Compound  Case  Functional  Remark  C Bader charge (ground state) [e]  q_Bader(C) with the core hole (hole charge included) [e]  Gain in QTAIM electron population of the adsorbate due to the core hole (exaggerates the charge transfer)
amorphous SiO2 with 4.1 OH per nm²  C atom (in a molecule with no bond to the surface; bonded to O and 2 C; one of 2 alike) of intact adsorbed acetylacetone (enol), coverage 0.69 per nm²  r2SCAN on r2SCAN+rVV10 geometries  one small patch, and a learned potential made the glass; the surface is metastable, as it has a lower form  0.71  -0.34  0.07
Ru(0001), with a full layer of H in fcc hollows  C atom (bonded to 2 N, and to Ru of the surface) of intact adsorbed 1,3-dimethylimidazol-2-ylidene, coverage 0.99 per nm²  r2SCAN on r2SCAN+rVV10 geometries  at best metastable, as a reacted form is lower  0.88  -0.10  0.82